First-principles data

crystal & case & theory & remark & min. Ti-Si bond distance [Å] & largest bonded Ti–Si distance [Å] & substrate–adsorbate bond distance d(Ti–Cl) [Å] & substrate–adsorbate bond distance d(Ti–Mo) [Å] \\
\hline
clean (001) face of TiSi$_{2}$ in the C54 structure & surface Ti atom (bonded to 8 Si, and to Cl and Mo of the adsorbate; level with the adsorbate-free surface's top heavy atom) beside intact adsorbed MoOCl4, coverage 0.64 per nm² & r2SCAN+rVV10 & the thin slab distorts; the surface is metastable, as it has a lower form; partly dissociated, with a bond stretched by over 18%; at best metastable, as a reacted form is lower & 2.58 & 2.85 & 2.35 & 3.15 \\